Calculated properties

r²SCAN+rVV10//rev-vdW-DF2 gives the dissociation of adsorbed CF2O into adsorbed CF2 and O on Rh(100) (remark: the same calculation in rev-vdW-DF2 missed its lab check) an activation barrier from the adsorbed reactant of 1.01 eV and an energy of the transition state relative to the gas-phase reactant of -0.10 eV.
r²SCAN+rVV10//rev-vdW-DF2 predicts that the reaction CH3CH2I* → CH2CH2I* + H* on Ir(111) precovered with 2.9 CH2CHCH2 per nm² (1.03 nm² cell) (remark: the same calculation in rev-vdW-DF2 missed its lab check on clean surfaces' barriers; the layer rearranges into a higher form than its reference, and a lower one may exist; further bonds break past the saddle) has an activation barrier from the adsorbed reactant of 0.38 eV, a reverse activation barrier from the separately adsorbed products of 0.48 eV and an energy of the transition state less that on the clean surface, both relative to the gas of 0.57 eV.
rev-vdW-DF2 gives CH3OH(a) → CH3(a) + OH(a) on Ru(0001) precovered with 5.9 × 10¹⁴ CO/cm² (cell cross-section 1.02 nm^2) (remark: this method missed its lab check on clean surfaces' barriers) an activation barrier from the adsorbed reactant of 1.78 eV, a reverse activation barrier from the separately adsorbed products of 2.53 eV, an energy of the transition state relative to the gas-phase reactant of 0.72 eV and an energy of the transition state less that on the clean surface, both relative to the gas of -0.20 eV.
rev-vdW-DF2 predicts that the reaction MoO2Br2* → MoOBr2* + O* on Mo(110) precovered with 10.7 NH per nm² (1.12 nm² cell) (remark: this method missed its lab check on clean surfaces' barriers; the layer rearranges into a higher form than its reference, and a lower one may exist; the barrier may be far too high, as the path may not begin at the reactant's lowest pose) has an activation barrier from the adsorbed reactant of 1.20 eV.